Computed values

intermetallic Hf₄FeGa (P4/mcc, No. 124)
functional: PBEsol
remark: without LO-TO splitting
highest Γ-point phonon frequency: 256 1/cm

intermetallic EuNi₂Ga (P6₃/mmc, No. 194)
functional: PBEsol
density of states N(E) averaged over approximately EF ± 0.2 eV: 1.959 states/eV per atom
spin polarisation in the vicinity of the Fermi level: 71.25 %
Hill shear modulus: 36.89 GPa
modulus of elasticity (Hill average): 94.77 GPa
elastic constant C11: 178.6 GPa
elastic constant C12: 75.38 GPa

ordered TaW₄.₅Mo₀.₅ (P3̄m1, No. 164), -1.6% biaxial strain in the (11-20) plane
functional: PET-OMAD-S (machine-learned potential)
strain energy: 11.12 meV atom⁻¹
half-trace of the in-plane stress tensor (compression negative): -7.231 GPa

Cd1 P1 Sb1 (R3m, No. 160)
functional: PBEsol
remark: without LO-TO splitting
highest Γ-point phonon frequency: 249 1/cm

ordered CuGaSi₀.₅Ge₀.₅Se₄ (C2, No. 5)
functional: PBEsol
volume per atom: 22.9 Å3/atom

ordered AgIn₀.₅Ga₀.₅O₂ (P3̄m1, No. 164)
functional: r²SCAN
lattice parameter a: 3.135 Å
c-axis lattice parameter: 12.58 Å
mass density: 7.199 g cm⁻³
average nearest-neighbour interatomic distance: 2.079 Å

vanadium nickel silicide VNi₄Si₅ (P3m1, No. 156)
functional: MACE-MPA-0 (machine-learned potential)
bulk modulus K: 156 GPa

WAu4 (I4/m), +2% uniaxial strain along [100]
functional: MGGAC
calculated band gap: 0.00 eV

HfTiVSe6 (Cm), +1.5% uniaxial strain along [010]
functional: r2SCAN+D3(BJ)
net spin moment: 0.14 μ_B/atom

CeAs5 (P21/m)
functional: PBEsol+SOC
net spin moment: 0.07 μ_B/atom

rhombohedral Bi (R-3m), +0.75% shear strain between [1-100] and [11-20]
functional: HSE06
remark: doubtful: the k-mesh, or the interpolation on it, may be too coarse
density of states N(E) averaged over approximately EF ± 0.2 eV: 0.046 states/eV per atom

La3TaS7 (Cmcm)
functional: HSE06
lattice parameter a: 13.43 Å
lattice parameter b: 8.633 Å
c-axis lattice parameter: 9.164 Å
mass density: 5.139 g cm⁻³
average nearest-neighbour interatomic distance: 2.594 Å
shortest S–neighbor distance in the first coordination shell: 2.422 Å